Simulation summary

non-crystalline Ga2O3, O vacancy holding one H (charge 0; as H on metal; the missing O was bonded to 3 Ga; nearest metals Ga at 1.9 Å, Ga at 2.0 Å, Ga at 3.0 Å, Ga at 3.0 Å and Ga at 3.0 Å) | HSE06 on r2SCAN geometries (remark: not checked against measurements; a learned potential made the glass; this form is never the stable one in HSE06) | root-mean-square width of the entire electron spin resonance spectrum arising from indium, gallium and hydrogen hyperfine interactions 141.1 mT | rms width of the whole ESR spectrum from In, Ga and H hyperfine coupling with the dominant nucleus omitted 7.9 mT | normalized participation ratio of the spin density (~180-atom cell) 0.023
amorphous GaZnO_x (Ga/Zn = 5/1), O vacancy holding one H (charge 0; as H on metal; the missing O was bonded to 2 Ga and 1 Zn; nearest metals Ga at 1.7 Å, Ga at 1.8 Å, Zn at 2.4 Å, Ga at 2.9 Å and Ga at 3.1 Å) | HSE06 on r2SCAN geometries (remark: not checked against measurements; a learned potential made the glass; this form is never the stable one in HSE06) | root-mean-square width of the entire electron spin resonance spectrum arising from indium, gallium and hydrogen hyperfine interactions 50.3 mT | rms width of the whole ESR spectrum from In, Ga and H hyperfine coupling with the dominant nucleus omitted 21.5 mT | normalized participation ratio of the spin density (~170-atom cell) 0.040
amorphous In-Ga-Zn oxide (In:Ga:Zn = 2:1:2), O vacancy holding one H (charge 0; as H on metal; the missing O was bonded to 2 In and 1 Ga; nearest metals Ga at 1.6 Å, In at 1.8 Å, In at 3.2 Å, Ga at 3.2 Å and Zn at 3.5 Å) | LAK on r2SCAN geometries (remark: not checked against measurements; a learned potential made the glass; this form is never the stable one in HSE06) | root-mean-square width of the entire electron spin resonance spectrum arising from indium, gallium and hydrogen hyperfine interactions 588.5 mT | rms width of the whole ESR spectrum from In, Ga and H hyperfine coupling with the dominant nucleus omitted 8.6 mT | normalized participation ratio of the spin density (~160-atom cell) 0.033
low-density non-crystalline InGaZnO4 (mass density 5.53 g/cm³), O vacancy holding one H (charge 0; as H on metal; the missing O was bonded to 1 In, 2 Ga and 1 Zn; nearest metals Ga at 1.8 Å, In at 2.5 Å, Ga at 2.6 Å, Zn at 2.6 Å and Zn at 3.3 Å) | HSE06 on r2SCAN geometries (remark: not checked against measurements; a learned potential made the glass; it may ionize in a larger cell; this form is never the stable one in HSE06) | root-mean-square width of the entire electron spin resonance spectrum arising from indium, gallium and hydrogen hyperfine interactions 499.9 mT | rms width of the whole ESR spectrum from In, Ga and H hyperfine coupling with the dominant nucleus omitted 6.5 mT | normalized participation ratio of the spin density (~170-atom cell) 0.028
amorphous In-Ga-Zn oxide (In:Ga:Zn = 1:1:2), interstitial H (charge 0; as H on metal; nearest metals Zn at 1.7 Å, Zn at 1.7 Å, Ga at 2.7 Å, Zn at 3.1 Å and In at 3.2 Å) | HSE06 on r2SCAN geometries (remark: not checked against measurements; a learned potential made the glass; the structure isn't a minimum in HSE06; this form is never the stable one in HSE06) | root-mean-square width of the entire electron spin resonance spectrum arising from indium, gallium and hydrogen hyperfine interactions 13.8 mT | rms width of the whole ESR spectrum from In, Ga and H hyperfine coupling with the dominant nucleus omitted 6.7 mT | normalized participation ratio of the spin density (~160-atom cell) 0.046
amorphous GaZnO_x (Ga/Zn = 1/1), O vacancy (charge +1; the missing O was bonded to 1 Ga and 3 Zn; nearest metals Zn at 1.9 Å, Zn at 2.0 Å, Zn at 2.1 Å, Ga at 2.1 Å and Ga at 3.2 Å) | r2SCAN (remark: not checked against measurements; a learned potential made the glass; this form is never the stable one in HSE06) | root-mean-square width of the entire electron spin resonance spectrum arising from indium, gallium and hydrogen hyperfine interactions 3.9 mT | rms width of the whole ESR spectrum from In, Ga and H hyperfine coupling with the dominant nucleus omitted 3.3 mT | normalized participation ratio of the spin density (~160-atom cell) 0.069
amorphous InGaZnO_x (In/Ga/Zn molar ratio 1/4/1), O vacancy holding one H (charge 0; as H on metal; the missing O was bonded to 3 Ga; nearest metals Ga at 1.8 Å, Ga at 2.0 Å, Ga at 2.3 Å, In at 2.9 Å and Zn at 3.1 Å) | r2SCAN (remark: not checked against measurements; a learned potential made the glass; the structure isn't a minimum in HSE06; this form is never the stable one in HSE06) | root-mean-square width of the entire electron spin resonance spectrum arising from indium, gallium and hydrogen hyperfine interactions 515.1 mT | rms width of the whole ESR spectrum from In, Ga and H hyperfine coupling with the dominant nucleus omitted 13.7 mT | normalized participation ratio of the spin density (~170-atom cell) 0.039
amorphous InZnO_x (In/Zn = 1/1), O vacancy (charge +1; the missing O was bonded to 1 In and 2 Zn; nearest metals Zn at 1.7 Å, Zn at 2.0 Å, In at 2.4 Å, In at 3.4 Å and Zn at 3.6 Å) | HSE06 on r2SCAN geometries (remark: not checked against measurements; a learned potential made the glass; the structure isn't a minimum in HSE06; it may ionize in a larger cell; this form is never the stable one in HSE06) | root-mean-square width of the entire electron spin resonance spectrum arising from indium, gallium and hydrogen hyperfine interactions 15.9 mT | rms width of the whole ESR spectrum from In, Ga and H hyperfine coupling with the dominant nucleus omitted 11.0 mT | normalized participation ratio of the spin density (~160-atom cell) 0.043
amorphous In-Ga-Zn oxide (In:Ga:Zn = 2:3:1), O vacancy holding one H (charge 0; as H on metal; the missing O was bonded to 1 In, 1 Ga and 1 Zn; nearest metals In at 1.9 Å, Zn at 2.1 Å, Ga at 2.3 Å, In at 3.3 Å and In at 3.4 Å) | LAK on r2SCAN geometries (remark: not checked against measurements; a learned potential made the glass; it may ionize in a larger cell; this form is never the stable one in HSE06) | root-mean-square width of the entire electron spin resonance spectrum arising from indium, gallium and hydrogen hyperfine interactions 149.6 mT | rms width of the whole ESR spectrum from In, Ga and H hyperfine coupling with the dominant nucleus omitted 40.6 mT | normalized participation ratio of the spin density (~170-atom cell) 0.024
amorphous InGaO_x (In/Ga = 1/5), O vacancy holding two H (charge +1; as two H on metals; the missing O was bonded to 1 In and 3 Ga; nearest metals Ga at 2.1 Å, Ga at 2.3 Å, In at 2.3 Å, Ga at 2.9 Å and In at 3.6 Å) | HSE06 on r2SCAN geometries (remark: not checked against measurements; a learned potential made the glass; the structure isn't a minimum in HSE06; this form is never the stable one in HSE06) | root-mean-square width of the entire electron spin resonance spectrum arising from indium, gallium and hydrogen hyperfine interactions 22.8 mT | rms width of the whole ESR spectrum from In, Ga and H hyperfine coupling with the dominant nucleus omitted 7.4 mT | normalized participation ratio of the spin density (~180-atom cell) 0.019
amorphous In-Ga-Zn oxide (In:Ga:Zn = 1:3:2), O vacancy (charge +1; the missing O was bonded to 1 In and 2 Ga; nearest metals In at 2.1 Å, Ga at 2.1 Å, Ga at 2.8 Å, Ga at 3.2 Å and Ga at 3.3 Å) | r2SCAN (remark: not checked against measurements; a learned potential made the glass; it may ionize in a larger cell; this form is never the stable one in HSE06) | root-mean-square width of the entire electron spin resonance spectrum arising from indium, gallium and hydrogen hyperfine interactions 495.9 mT | rms width of the whole ESR spectrum from In, Ga and H hyperfine coupling with the dominant nucleus omitted 33.1 mT | normalized participation ratio of the spin density (~170-atom cell) 0.047
non-crystalline In2O3, O vacancy (charge +1) | LAK on r2SCAN geometries (remark: not checked against measurements; a learned potential made the glass; such forms are almost never the stable ones; most sites may ionize in a larger cell) | second-moment width √M2 of the whole EPR spectrum from In, Ga and H hyperfine couplings (mean value for 6 sites) 275.5 mT | minimum standard deviation of the full EPR spectrum due to In, Ga and H hyperfine coupling among 6 sites 200.8 mT | total In, Ga and H hyperfine broadening of the ESR signal (1σ), highest of 6 sites 372.9 mT | standard deviation (1σ) across 6 sites of the overall rms ESR linewidth from In, Ga and H hyperfine coupling 71.0 mT
amorphous InGaZnO_x (In/Ga/Zn molar ratio 10/1/1), interstitial H (charge 0; as H on metal; nearest metals Zn at 1.7 Å, In at 2.2 Å, In at 2.8 Å, In at 3.0 Å and Ga at 3.2 Å) | HSE06 on r2SCAN geometries (remark: not checked against measurements; a learned potential made the glass; the structure isn't a minimum in HSE06; this form is never the stable one in HSE06) | root-mean-square width of the entire electron spin resonance spectrum arising from indium, gallium and hydrogen hyperfine interactions 25.3 mT | rms width of the whole ESR spectrum from In, Ga and H hyperfine coupling with the dominant nucleus omitted 19.5 mT | normalized participation ratio of the spin density (~180-atom cell) 0.033
amorphous InGaZnO_x (In/Ga/Zn molar ratio 2/1/1), interstitial H (charge 0; as H on metal; nearest metals Zn at 1.8 Å, Zn at 1.9 Å, In at 2.0 Å, Zn at 2.4 Å and Ga at 3.2 Å) | LAK on r2SCAN geometries (remark: not checked against measurements; a learned potential made the glass; this form is never the stable one in HSE06) | root-mean-square width of the entire electron spin resonance spectrum arising from indium, gallium and hydrogen hyperfine interactions 18.6 mT | rms width of the whole ESR spectrum from In, Ga and H hyperfine coupling with the dominant nucleus omitted 13.1 mT | normalized participation ratio of the spin density (~170-atom cell) 0.057
amorphous In-Zn oxide (In:Zn = 1:2), O vacancy holding one H (charge 0; as H on metal; the missing O was bonded to 1 In and 3 Zn; nearest metals Zn at 2.0 Å, Zn at 2.2 Å, Zn at 2.3 Å, In at 2.4 Å and Zn at 2.7 Å) | LAK on r2SCAN geometries (remark: not checked against measurements; a learned potential made the glass; it may ionize in a larger cell; this form is never the stable one in HSE06) | root-mean-square width of the entire electron spin resonance spectrum arising from indium, gallium and hydrogen hyperfine interactions 4.9 mT | rms width of the whole ESR spectrum from In, Ga and H hyperfine coupling with the dominant nucleus omitted 4.3 mT | normalized participation ratio of the spin density (~160-atom cell) 0.050
amorphous InGaZnO_x (In/Ga/Zn molar ratio 1/3/6), O vacancy (charge +1; the missing O was bonded to 2 Ga and 2 Zn; nearest metals Ga at 1.8 Å, Zn at 1.9 Å, Ga at 2.4 Å, Zn at 2.4 Å and Ga at 3.5 Å) | LAK on r2SCAN geometries (remark: not checked against measurements; a learned potential made the glass; this form is never the stable one in HSE06) | root-mean-square width of the entire electron spin resonance spectrum arising from indium, gallium and hydrogen hyperfine interactions 106.1 mT | rms width of the whole ESR spectrum from In, Ga and H hyperfine coupling with the dominant nucleus omitted 2.1 mT | normalized participation ratio of the spin density (~150-atom cell) 0.037